Simulation summary

compound	symmetry	case	theory	remark	result
gas-phase formation of Nb(SiH3)F4 and HF from NbF5 and SiH4 by silylation	-	-	transition-state theory with Eckart tunneling on r²SCAN-D4//ωB97X-D3(BJ)	not checked against measurements	log10 of the bimolecular rate constant in cm³/(molecule·s) at 100 °C (high-pressure limit) -35.5; log10 of the bimolecular rate constant in cm³/(molecule·s) at 200 °C (high-pressure limit) -30.7; log10 of the bimolecular rate constant in cm³/(molecule·s) at 300 °C (high-pressure limit) -27.5; log10 of the bimolecular rate constant in cm³/(molecule·s) at 400 °C (high-pressure limit) -25.2
solution-phase step [Pb(NH3)5]²⁺ + NH3 → [Pb(NH3)6]²⁺ (solvent: water)	-	-	PBE0-D3(BJ)/SMD//B3LYP-D4 with 12 explicit outer waters	the same calculation in ωB97M-V/SMD missed its lab check; the method's mean absolute error on like measurements is 2.2 log units; a species often fell apart among outer waters	lg K for complex formation at 25 °C -5.3
an O vacancy with added F near the interface of amorphous HfO2 on amorphous InGa3Zn2O8	-	0.7 Å into the amorphous InGa3Zn2O8 from interface 1	r²SCAN	one site in one model; includes a wider rearrangement of the stack; not checked against measurements	energy released on binding a free F atom, with the defect in charge state +1 both before and after 5.62 eV
hydroxylated α-Al2O3(0001) surface with 15.3 bridging OH groups per nm²	-	Ti atom (bonded to 4 Br, and to 3 O of the surface) of intact adsorbed TiBr4, θ = 0.73 nm⁻²	HSE06 ΔSCF on r²SCAN+rVV10 geometries	not checked against measurements; less sure, as electrons probably drifted into a level that the hole pulls down; less sure for a transition metal in a compound	Ti 2p3/2 binding energy shift relative to Ti bonded to 4 Br in gas-phase TiBr4 -2.19 eV
gaseous P(O)H2⁺	-	singlet, cation of: dihydridooxophosphorus	ωB97X-D3(BJ)	-	Hirshfeld charge on P 0.85 e; Hirshfeld charge on O -0.13 e; Hirshfeld net atomic charge on each hydrogen 0.14 e
fluorinated hexagonal La2O3(0001), with 15.0 F per nm²	-	surface F atom (bonded to 2 La; 0.1 Å below the surface's top heavy atom; one of 3 alike)	r²SCAN ΔSCF on r²SCAN+rVV10 geometries	its lab check passed, but had no case like this; one of several forms of this termination; the surface is metastable, as it has a lower form; a little less sure, as it converged slowly	F 1s binding energy (referenced to the vacuum level, calibrated to one measured line) 689.51 eV
intermediate of the gas-phase ligand exchange Rh(CH2CHCHCH2)Cp + Al(CH3)3 → Rh(CH2CHCHCH2)(CH3) + Al(CH3)2Cp	-	S = 0, new bonds formed and old bonds not yet broken	PW6B95-D3(BJ)//ωB97X-D3(BJ)	not checked against measurements	298 K enthalpy referenced to the isolated reactants 25.2 kJ mol⁻¹
a-InGaO (In:Ga = 3:1)	-	O atom (bonded to 3 In; 2.71 Å from the defect) at an O vacancy holding two H (charge 0; as two H on metals; the missing O was bonded to 1 In and 2 Ga; nearest metals Ga at 1.9 Å, Ga at 2.0 Å, In at 2.3 Å, In at 3.2 Å and Ga at 3.2 Å)	r²SCAN	such values missed their lab check; a learned potential made the glass	¹⁷O quadrupole coupling constant (C_Q) 5.72 MHz; electric-field-gradient (EFG) asymmetry η 0.65
α-quartz silicon dioxide	#154	boron-arsenic pair (B_Si–As_Si), charge -1, spin 1/2, about C1 symmetry, nucleus: As with 4 O at 1.75 to 1.89 Å, part of the defect and with the most spin	HSE06	this charge is never the stable one; the isotropic part lacks core polarization; in a test radical the isotropic part was over 25% off the all-electron value	smallest-magnitude principal value of the ⁷⁵As hyperfine tensor 3589 MHz; intermediate-magnitude principal value of the ⁷⁵As hyperfine tensor 3640 MHz; ⁷⁵As hyperfine principal component A_zz (largest in magnitude) 3861 MHz
gas-phase dissociative ionization e⁻ + allyl → C2H3⁺ + CH2 + 2 e⁻	-	parent molecule: allyl radical	CCSD(T)//ωB97X-D3(BJ)	not checked against measurements	thermochemical onset at 0 K 13.88 eV
transition state of the gas-phase reaction MoOF4 + Si(NH2)4 → Mo(NHSi(NH2)3)(OH)F4	-	singlet path; second reactant: a molecular model of an amino group; surface modeled: silicon nitride	ωB97X-D3(BJ)	another of the model's groups binds in the highest saddle, which may lie too low	magnitude of the imaginary wavenumber 1082 cm⁻¹; Mo–N distance for the extra bond between the two reactants 2.25 angstrom; Mayer bond order of the additional Mo–N bond between the two reactants 0.63; overall charge on the first reactant's atoms by Hirshfeld (stockholder) partitioning -0.26 e
gaseous MoO2(OH)2⁺	-	doublet, cation of: dihydroxodioxomolybdenum	ωB97X-D3(BJ)	-	shortest distance from the central molybdenum atom to a ligand oxygen atom 1.637 angstrom; maximum Mo–O distance (central atom to ligand) 1.833 angstrom; minimum O-Mo-O angle 101 deg; largest ∠O–Mo–O 112 deg